{"formula": "monoclinic SrCaScAgTe4", "sg": "P2/m", "xc": "evGW0@r²SCAN", "calculated bandgap energy [eV]": 1.68}
{"formula": "InAlSe2", "sg": "C2/c", "case": "(001) surface, 17.2 Å film", "xc": "DFT (PBEsol)", "calculated minimum direct energy gap [eV]": 0.417}